DFT results

Compound; Case; Theory; Remark; Result
interstitial H near the interface of amorphous HfO2 on monolayer MoS2; 4.3 Å into the amorphous HfO2 from interface 1, bonded to 1 Hf + 1 O at charge +1, bonded to 2 Hf at charge -1; HSE06+D3(BJ); "one site in one model; a metastable level; its depth differs with its charge; this method missed its lab check"; "energy separation from the monolayer MoS2 VBM up to the (0/-1) transition level 0.78 eV; transition level below conduction band of monolayer MoS2 (0/-1) 1.34 eV; (0/-1) charge transition level above the VBM of amorphous HfO2 1.63 eV; E_CBM(a-HfO2) − ε(0/-1) 3.92 eV"
S on O's site near the interface of amorphous Al2O3 on monolayer MoS2; 1.0 Å deep in the a-Al2O3 layer measured from interface 1, bonded to 3 Al; r2SCAN+rVV10; "one site in one model; includes a wider rearrangement of the stack; not converged with the cell's size; the same calculation in HSE06 missed its lab check"; energy separation from the monolayer MoS2 VBM up to the (+2/0) transition level 0.36 eV